DFT results

| crystal | space group | system | functional | result |
|---|---|---|---|---|
| triclinic Au$_4$Sn$_3$GeAs$_4$ | P1 | - | r²SCAN+D3(BJ)-ATM | average volume per atom 23.9 Å3/atom |
| Sr4AsBiO | I4mm | - | r²SCAN | E$_f$ -1.79 eV atom⁻¹ |
| GaBNAs | Amm2 | - | HSE06+D3(BJ) | theoretical direct band gap 2.664 eV |
| tetragonal V$_2$Sn | I4/mmm | ε$_{biax}$ = +1% in the (100) plane | r²SCAN | wavenumber of the lowest-lying optical phonon at the Brillouin zone centre (negative if imaginary) 174.6 cm⁻¹ |